Simulation summary

| compound | space group | case | method | remark | substitutional energy [eV] |
|---|---|---|---|---|---|
| HfZr₂NbN₄ | #187 | point defect B_N (next to 3 Nb and 3 Zr), 1 in every 16 substituted | DFT-PBE | doubtful: it includes the strain energy of another functional's geometry | 1.82 |
| Sc2InGaO6 | Cm | Cl substituting for O (next to 1 Ga), 1 in 18 | DFT-PBEsol | doubtful: it includes the strain energy of another functional's geometry | 3.35 |
| W₃MoSi₈ | #10 | point defect Nb_W (site 1 of 2), 1 in every 6 substituted | MACE-MPA-0 (machine-learned potential) | - | -0.26 |
| LiSbSe₂ | - | point defect S_Se (6-fold site) in a sheet, 1 in every 16 substituted | PBE+D3(BJ) | doubtful: it includes the strain energy of another functional's geometry | -0.24 |